First-principles data

formula; symmetry; method; remark; highest zone-center phonon frequency [cm⁻¹]
Sr3TiPbO7; I4mm, no. 107; PBEsol; without LO-TO splitting; 774